DFT results

When monoclinic dimolybdenum trisulfide (P21/m) is calculated with DFT-r2SCAN, the 4d orbital population per Mo atom (occupied states) is 5.2, the molybdenum 4d band centre (filled states only, Fermi level at zero) is -3.59 eV, the 3p orbital population per S atom (occupied states) is 4.3 and the sulfur 3p band centre (filled states only, Fermi level at zero) is -4.75 eV.
We ran DFT-r2SCAN on hexagonal LiY3SiS7 (P63) and found that its 4d orbital population per Y atom (occupied states) is 1.7, its 3p orbital population per Si atom (occupied states) is 2.2, its 3p orbital population per S atom (occupied states) is 4.8 and its DOS-weighted average of E − E_VBM over occupied S 3p states is -2.14 eV.
We ran DFT-r2SCAN on cubic Lu(BH4)3 (Fm-3c) and found that its 1s orbital population per H atom (occupied states) is 0.9 and its DOS-weighted average of E − E_VBM over occupied H 1s states is -2.69 eV.
When trigonal MgSbAsO6 (P-31c) is calculated with DFT-r2SCAN, the 5s orbital population per Sb atom (occupied states) is 0.7, the DOS-weighted average of E − E_VBM over occupied Sb 5s states is -7.87 eV, the 5p orbital population per Sb atom (occupied states) is 1.1, the DOS-weighted average of E − E_VBM over occupied Sb 5p states is -4.52 eV, the 4s orbital population per As atom (occupied states) is 0.7 and the DOS-weighted average of E − E_VBM over occupied As 4s states is -9.35 eV.
When orthorhombic CdGaON (Pca21) is calculated with DFT-r2SCAN, the 4d orbital population per Cd atom (occupied states) is 9.9, the DOS-weighted average of E − E_VBM over occupied Cd 4d states is -7.19 eV, the 4s orbital population per Ga atom (occupied states) is 0.7, the DOS-weighted average of E − E_VBM over occupied Ga 4s states is -6.79 eV, the 4p orbital population per Ga atom (occupied states) is 1.0 and the DOS-weighted average of E − E_VBM over occupied Ga 4p states is -3.49 eV.
When orthorhombic Y3Rh4Si4 (Immm) is calculated with DFT-r2SCAN, the 4d orbital population per Y atom (occupied states) is 1.9, the yttrium 4d band centre (filled states only, Fermi level at zero) is -2.70 eV, the 4d orbital population per Rh atom (occupied states) is 8.4, the rhodium 4d band centre (filled states only, Fermi level at zero) is -3.05 eV, the 3p orbital population per Si atom (occupied states) is 2.9 and the silicon 3p band centre (filled states only, Fermi level at zero) is -3.48 eV.
When orthorhombic Sc3Co4P4 (Immm) is calculated with DFT-r2SCAN, the 3d orbital population per Sc atom (occupied states) is 2.1, the scandium 3d band centre (filled states only, Fermi level at zero) is -2.90 eV, the 3d orbital population per Co atom (occupied states) is 8.0, the cobalt 3d band centre (filled states only, Fermi level at zero) is -2.01 eV, the 3p orbital population per P atom (occupied states) is 3.8 and the phosphorus 3p band centre (filled states only, Fermi level at zero) is -4.74 eV.
We ran r²SCAN+rVV10 on monoclinic La4Bi2AsP (P2/m) and found that its 5d orbital population per La atom (occupied states) is 1.9, its 4f orbital population per La atom (occupied states) is 0.2, its lanthanum 4f band centre (filled states only, Fermi level at zero) is -1.27 eV, its 6s orbital population per Bi atom (occupied states) is 1.6, its bismuth 6s band centre (filled states only, Fermi level at zero) is -10.04 eV and its 6p orbital population per Bi atom (occupied states) is 3.7.
When rhombohedral Rb3Dy3PaS8 (R-3m) is calculated with r²SCAN+rVV10, the 4p orbital population per Rb atom (occupied states) is 6.0, the DOS-weighted average of E − E_VBM over occupied Rb 4p states is -12.11 eV, the 5d orbital population per Dy atom (occupied states) is 1.8, the 6d orbital population per Pa atom (occupied states) is 2.4, the 5f orbital population per Pa atom (occupied states) is 1.8 and the DOS-weighted average of E − E_VBM over occupied Pa 5f states is -1.30 eV.
We ran r²SCAN+rVV10 on tetragonal Sr2SnSb2 (P4/mbm) and found that its 5p orbital population per Sb atom (occupied states) is 4.1 and its antimony 5p band centre (filled states only, Fermi level at zero) is -2.83 eV.
When hexagonal LaY5Al3 (P-62m) is calculated with DFT-r2SCAN, the 3p orbital population per Al atom (occupied states) is 2.5 and the aluminum 3p band centre (filled states only, Fermi level at zero) is -1.47 eV.
When tetragonal Ni6GaAl (P4/mmm) is calculated with DFT-r2SCAN, the 3p orbital population per Al atom (occupied states) is 2.4 and the aluminum 3p band centre (filled states only, Fermi level at zero) is -4.35 eV.
We ran r²SCAN+U on tetragonal Li2CdNpF8 (I-4) and found that its 2p orbital population per F atom (occupied states) is 5.6 and its DOS-weighted average of E − E_VBM over occupied F 2p states is -3.30 eV.
When BaAg2MgF6 (P21/c) is calculated with DFT-r2SCAN, the 4d orbital population per Ag atom (occupied states) is 9.9, the DOS-weighted average of E − E_VBM over occupied Ag 4d states is -0.88 eV, the 5p orbital population per Ba atom (occupied states) is 5.9, the DOS-weighted average of E − E_VBM over occupied Ba 5p states is -10.63 eV, the 2p orbital population per F atom (occupied states) is 5.8 and the DOS-weighted average of E − E_VBM over occupied F 2p states is -3.36 eV.
We ran DFT-r2SCAN on monoclinic Ca8RhPt2 (Cm) and found that its 4d orbital population per Rh atom (occupied states) is 9.1, its rhodium 4d band centre (filled states only, Fermi level at zero) is -1.74 eV, its 5d orbital population per Pt atom (occupied states) is 9.5 and its platinum 5d band centre (filled states only, Fermi level at zero) is -3.02 eV.
When Ti (P63/mmc) is calculated with DFT-r2SCAN, the 3d orbital population per Ti atom (occupied states) is 2.9 and the titanium 3d band centre (filled states only, Fermi level at zero) is -1.30 eV.
We ran DFT-r2SCAN on Cs2SnF6 (P-3m1) and found that its 2p orbital population per F atom (occupied states) is 5.7 and its DOS-weighted average of E − E_VBM over occupied F 2p states is -0.82 eV.
When orthorhombic Y3ZnC (Pnma) is calculated with DFT-r2SCAN, the 4d orbital population per Y atom (occupied states) is 2.1, the yttrium 4d band centre (filled states only, Fermi level at zero) is -1.46 eV, the 3d orbital population per Zn atom (occupied states) is 9.9, the zinc 3d band centre (filled states only, Fermi level at zero) is -6.84 eV, the 2p orbital population per C atom (occupied states) is 3.4 and the carbon 2p band centre (filled states only, Fermi level at zero) is -1.74 eV.
When monoclinic Gd3Fe4CmO12 (Pm) is calculated with r²SCAN+U, the 5d orbital population per Gd atom (occupied states) is 1.2, the DOS-weighted average of E − E_VBM over occupied Gd 5d states is -3.17 eV, the 4f orbital population per Gd atom (occupied states) is 7.1, the DOS-weighted average of E − E_VBM over occupied Gd 4f states is -2.93 eV, the 3d orbital population per Fe atom (occupied states) is 5.7 and the DOS-weighted average of E − E_VBM over occupied Fe 3d states is -5.58 eV.
When NaPtO3 (R-3) is calculated with DFT-r2SCAN, the 5d orbital population per Pt atom (occupied states) is 7.3, the platinum 5d band centre (filled states only, Fermi level at zero) is -4.63 eV, the 2p orbital population per O atom (occupied states) is 4.9 and the oxygen 2p band centre (filled states only, Fermi level at zero) is -3.50 eV.
When tetragonal Pd5Cu4Ag (P4/mmm) is calculated with DFT-r2SCAN, the 4d orbital population per Pd atom (occupied states) is 9.5, the palladium 4d band centre (filled states only, Fermi level at zero) is -2.26 eV, the 3d orbital population per Cu atom (occupied states) is 9.8, the copper 3d band centre (filled states only, Fermi level at zero) is -1.94 eV, the 4d orbital population per Ag atom (occupied states) is 9.8 and the silver 4d band centre (filled states only, Fermi level at zero) is -4.07 eV.
When rhombohedral CoNiRhIr (R3m) is calculated with DFT-r2SCAN, the 5d orbital population per Ir atom (occupied states) is 7.9 and the iridium 5d band centre (filled states only, Fermi level at zero) is -3.86 eV.
We ran DFT-r2SCAN on orthorhombic YFe (Cmcm) and found that its 4d orbital population per Y atom (occupied states) is 2.2, its yttrium 4d band centre (filled states only, Fermi level at zero) is -1.66 eV, its 3d orbital population per Fe atom (occupied states) is 6.7 and its iron 3d band centre (filled states only, Fermi level at zero) is -2.53 eV.
We ran DFT-r2SCAN on tetragonal La3AgIn12 (P4/mmm) and found that its 5d orbital population per La atom (occupied states) is 2.5, its lanthanum 5d band centre (filled states only, Fermi level at zero) is -2.08 eV, its 4f orbital population per La atom (occupied states) is 0.1, its lanthanum 4f band centre (filled states only, Fermi level at zero) is -1.14 eV, its 4d orbital population per Ag atom (occupied states) is 9.8 and its silver 4d band centre (filled states only, Fermi level at zero) is -5.05 eV.